With HSE03, we obtain for the (11-20) surface of Ni2CuAl5 (R3m) (5.6 Å film) (remark: doubtful) a mean density of states in a window of roughly ±0.2 eV centred on E_F of 0.370 states/eV per atom.